First-principles data

GaN(10-10) (clean surface), surface N atom (bonded to 3 Ga, and to O of the adsorbate; 0.1 Å below the adsorbate-free surface's top heavy atom) beside reacted RuO4 (split into O3Ru (on Ga and N) and O (on Ga)), coverage 1.01 per nm²
functional: HSE06 ΔSCF on r2SCAN+rVV10 geometries
remark: its lab check passed, but had no case like this; other products may be lower; less sure, as electrons probably drifted into a level that the hole pulls down
N 1s core-level binding energy (CLBE, from the surface's pre-adsorption vacuum level, aligned to one measured peak): 403.73 eV
N 1s binding energy shift relative to the substrate peak: 1.94 eV

AlN(10-10) (clean surface), surface N atom (bonded to 3 Al, and to Al of the adsorbate; level with the adsorbate-free surface's top heavy atom) beside intact adsorbed AlEt3, coverage 1.08 per nm²
functional: PBEsol ΔSCF on r2SCAN+rVV10 geometries
remark: its lab check passed, but had no case like this; partly dissociated, with a bond stretched by over 18%; at best metastable, as a reacted form is lower
N 1s core-level binding energy (CLBE, from the surface's pre-adsorption vacuum level, aligned to one measured peak): 401.34 eV
N 1s binding energy shift relative to the substrate peak: -0.01 eV

α-cristobalite SiO2(101) slab with single (Q3) silanols at a coverage of 4.9 nm⁻², N atom (in C6H18N3O3Zr; bonded to 2 C and Zr; one of 3 alike) of the adsorbed product of the step O-Zr(NMe2)3* + O3 → O-Zr(NMe2)2(NMeCH2-OOOH)* (earlier: Zr(NMe2)4 binds at O-H and loses NMe2 as HNMe2), coverage 0.61 per nm²
functional: HSE06 ΔSCF on r2SCAN+rVV10 geometries
remark: its lab check passed, but had no case like this; the product may have lower forms
N 1s core-level binding energy (CLBE, from the surface's pre-adsorption vacuum level, aligned to one measured peak): 403.38 eV

bare Ir(111), N atom (in C2CoNO3; bonded to O and Co, and to Ir of the surface) of reacted Co(CO)3(NO) (split into C2CoNO3 (on Ir) and CO (on Ir)), coverage 0.98 per nm²
functional: RPBE ΔSCF on r2SCAN+rVV10 geometries
remark: its lab check passed, but had no case like this; other products may be lower
N 1s binding energy (referenced to the Fermi level, calibrated to one measured line): 400.18 eV

clean NiSi(010) (Pnma setting, b the shortest axis), N atom (bonded to 2 C and Ta) of intact adsorbed Ta(NtBu)(NEt2)3, coverage 0.44 per nm²
functional: PBEsol ΔSCF on r2SCAN+rVV10 geometries
remark: its lab check passed, but had no case like this; the thin slab distorts; the surface is metastable, as it has a lower form
N 1s binding energy (referenced to the Fermi level, calibrated to one measured line): 398.74 eV

beta-Si3N4 (10-10) (clean surface), surface N atom (bonded to 2 Si, and to Si of the adsorbate; level with the adsorbate-free surface's top heavy atom; one of 2 alike) beside reacted SiCl4 (split into Cl2Si (on N) and 2 × Cl (on Si)), coverage 0.76 per nm²
functional: PBEsol ΔSCF on r2SCAN+rVV10 geometries
remark: its lab check passed, but had no case like this; other products may be lower
N 1s core-level binding energy (CLBE, from the surface's pre-adsorption vacuum level, aligned to one measured peak): 403.56 eV
N 1s binding energy shift relative to the substrate peak: -0.10 eV

bare cubic TaN(100), distorted, N atom (bonded to 2 N, and to Ta of the surface) of intact adsorbed benzotriazole, coverage 0.65 per nm²
functional: r2SCAN ΔSCF on r2SCAN+rVV10 geometries
remark: its lab check passed, but had no case like this; the thin slab distorts; the surface is metastable, as it has a lower form; the slab is probably too thin, so it may be 0.4 eV off
N 1s binding energy (referenced to the Fermi level, calibrated to one measured line): 399.18 eV
N 1s binding energy shift relative to the substrate peak: 0.75 eV
N 1s core-level shift excluding final-state screening, relative to the same line of the substrate: 0.16 eV
N 1s core-level shift from the substrate line (final-state part only): 0.59 eV

amorphous Al2O3 capacitor with TaN(001) electrodes and 4.8 excess O atoms per nm², N atom (bonded to 6 Ta at 2.17 to 2.29 Å; bonded to the added Ta; in the electrode's outer plane) at Ta on Al's site (2.4 Å into the amorphous Al2O3 from the electrode's outer plane) in a stack
functional: r2SCAN ΔSCF
remark: atoms' shifts narrowly missed their lab check; one small model of the interface; the stack has a lower, rebuilt form
N 1s BE (vs. EF, calibrated to one measured line): 397.86 eV
EB(N 1s) − mean EB(N 1s, defect-free electrode interior): -0.29 eV